First-principles data

ErOsB2 (space group Pnma) by r2SCAN => electric field gradient (EFG) Vzz at osmium nuclei 16.7 ×10²¹ V/m², η of the EFG at Os 0.71, absolute value of eQV_zz/h at the osmium nucleus 348 MHz, highest Os NQR frequency 188 MHz, electric field gradient (EFG) Vzz at boron nuclei 0.37 ×10²¹ V/m²
Rb7N12Cl (space group R-3) by r2SCAN => energy above the hull (EAH) 46 meV atom⁻¹
Sr2Ca (space group Cm) by r2SCAN => Fermi-level density of states 0.35 per eV per atom
Ba4InGe (space group P-1) by r2SCAN => electric field gradient (EFG) Vzz at indium nuclei -6.19 ×10²¹ V/m², η of the EFG at In 0.88, absolute value of eQV_zz/h at the indium nucleus 116 MHz, highest In NQR frequency 18.0 MHz, electric field gradient (EFG) Vzz at germanium nuclei 11.7 ×10²¹ V/m², η of the EFG at Ge 0.31
Y2ScC2 (space group C2/m) by r2SCAN => formation energy per atom -0.43 eV/atom
amorphous SbTeSe (atomic ratio Sb:Te:Se = 31:62:7) by r2SCAN with HSE06's shift (remark: a learned potential made the glass; this method failed a lab check: Tauc gap, between like materials) => theoretical Tauc band gap 0.670 eV
ZrMnCoSi2 (space group I-4m2) by r2SCAN+SOC => MAE per unit volume -0.57 MJ/m³, MCA energy -0.13 meV per magnetic atom
RuIr3 (space group Pm-3m), 193Ir Mössbauer parameters by r2SCAN => Ir quadrupole splitting 0.06 mm/s, electric field gradient (EFG) Vzz at iridium nuclei 0.38 ×10²¹ V/m², η of the EFG at Ir 0.00